Computed values

tetragonal (P42/nmc) ZrO2 doped with 12.5 at.% Ce (cation basis), σ = 0, single SQS configuration, Zr28Ce4O64 by r2SCAN+rVV10 (remark: not checked against measurements) → Hill-averaged bulk modulus 187 GPa, polycrystalline shear modulus in the Hill approximation 74 GPa